[r2SCAN meta-GGA] thallium(I) metavanadate (Pbcm): strongest infrared line wavenumber = 680 cm-1, absolute infrared intensity of the most intense band = 1578 km/mol, combined IR intensity of all vibrational modes = 4111 km/mol, wavenumber of the highest-lying longitudinal polar phonon = 982 cm-1
[r2SCAN+rVV10 and r2SCAN] MgAl₂Se₄ (magnesium aluminum selenide) (I4̄2m): strongest infrared line wavenumber = 315 cm-1, absolute infrared intensity of the most intense band = 1506 km/mol, combined IR intensity of all vibrational modes = 2284 km/mol, wavenumber of the highest-lying longitudinal polar phonon = 439 cm-1
[r2SCAN meta-GGA] Al₂SeSi (I4̄2d): strongest infrared line wavenumber = 460 cm-1, absolute infrared intensity of the most intense band = 371 km/mol, combined IR intensity of all vibrational modes = 1568 km/mol, wavenumber of the highest-lying longitudinal polar phonon = 496 cm-1
[r2SCAN meta-GGA] orthorhombic iron disulphide: strongest infrared line wavenumber = 406 cm-1, absolute infrared intensity of the most intense band = 504 km/mol, combined IR intensity of all vibrational modes = 1225 km/mol, wavenumber of the highest-lying longitudinal polar phonon = 456 cm-1
[r2SCAN and HSE06] AgBiCu2F8 (I422): strongest infrared line wavenumber = 441 cm-1, absolute infrared intensity of the most intense band = 860 km/mol, combined IR intensity of all vibrational modes = 3269 km/mol, wavenumber of the highest-lying longitudinal polar phonon = 556 cm-1
[r2SCAN meta-GGA] YbHCl (P4/nmm): strongest infrared line wavenumber = 868 cm-1, absolute infrared intensity of the most intense band = 1334 km/mol, combined IR intensity of all vibrational modes = 2105 km/mol, wavenumber of the highest-lying longitudinal polar phonon = 1101 cm-1
[r2SCAN meta-GGA] CaBe₂N₂ (calcium beryllium nitride) (I4/mcm): strongest infrared line wavenumber = 969 cm-1, absolute infrared intensity of the most intense band = 3341 km/mol, combined IR intensity of all vibrational modes = 5306 km/mol, wavenumber of the highest-lying longitudinal polar phonon = 1152 cm-1
[r2SCAN+U and HSE06] olivine CoMgO₄Si: strongest infrared line wavenumber = 859 cm-1, absolute infrared intensity of the most intense band = 768 km/mol, combined IR intensity of all vibrational modes = 4311 km/mol, wavenumber of the highest-lying longitudinal polar phonon = 1063 cm-1
[r2SCAN+rVV10 and r2SCAN] Rb₃InS₃ (rubidium indium sulfide) (C2/m): strongest infrared line wavenumber = 331 cm-1, absolute infrared intensity of the most intense band = 269 km/mol, combined IR intensity of all vibrational modes = 1323 km/mol, wavenumber of the highest-lying longitudinal polar phonon = 359 cm-1
[r2SCAN meta-GGA] CaMgGe2O6 (C2/c): strongest infrared line wavenumber = 755 cm-1, absolute infrared intensity of the most intense band = 981 km/mol, combined IR intensity of all vibrational modes = 5968 km/mol, wavenumber of the highest-lying longitudinal polar phonon = 912 cm-1
[r2SCAN meta-GGA] Ca₂GeN₄Si (I4̄): strongest infrared line wavenumber = 636 cm-1, absolute infrared intensity of the most intense band = 2717 km/mol, combined IR intensity of all vibrational modes = 8734 km/mol, wavenumber of the highest-lying longitudinal polar phonon = 936 cm-1
[r2SCAN+U and HSE06] Na₂TiCl₄ (sodium titanium chloride) (Pbam): strongest infrared line wavenumber = 244 cm-1, absolute infrared intensity of the most intense band = 179 km/mol, combined IR intensity of all vibrational modes = 933 km/mol, wavenumber of the highest-lying longitudinal polar phonon = 306 cm-1